Calculated properties

According to rev-vdW-DF2, the bond scission of adsorbed HCOOH that gives CHOH* and O* on rhodium (100) has a O-C distance in the transition state (breaking bond) of 1.99 Å, a magnitude of the transition state's imaginary frequency (rigid slab) of 358 cm-1, a net Bader charge on the adsorbate in the transition state of -0.55 e and a zero-point correction to the forward barrier of -0.05 eV.